Task: estimate the DFT-r2SCAN result for CuRhAl (Pmmm) (remark: doubtful: it includes the strain energy of another functional's geometry).
Answer: enthalpy of formation -0.33 eV/atom

Q: What does DFT-r2SCAN give for ordered InP₀.₆As₀.₄ (Imm2)?
A: The enthalpy of formation is -0.38 eV/atom.